DFT results

mBEEF run on SnInAg₆ in Cmmm, superlattice with a 1 + 1 repeat finished: calculated bandgap energy = 0.00 eV
DFT (LDA) run on PtRh₃ in I4/mmm (remark: doubtful: it includes the strain energy of another functional's geometry) finished: formation energy from the elements = 0.01 eV/atom